Sr₂FeOsO₆ in I4/m by r2SCAN => formation energy -2.24 eV/atom
KAgBi₂Te₄ in R3̄m by r²SCAN+rVV10 => formation energy -0.45 eV/atom